Simulation summary

F occupying the oxygen site in a-InGaZnO4 cooled from the melt at 3 K/ps, at an O site originally bonded to Zn at 2.02 Å, In at 2.07 Å, Zn at 2.10 Å, In at 2.12 Å by HSE06 (relaxed in HSE06) (remark: a learned potential made the glass; not checked against measurements; one site in one model; includes a lasting rearrangement of the glass) → Fermi level, counted upwards from the conduction band minimum, at which the ion takes two electrons and parts into a neutral O vacancy and a distant ion (charge +1) 0.63 eV